Simulation summary

compound & symmetry & theory & mean hole effective mass m$_h$* [m₀] \\
\hline
Al$_3$GaN$_4$ & I-42m, No. 121 & r²SCAN, averaged at 300 K & 1.31 \\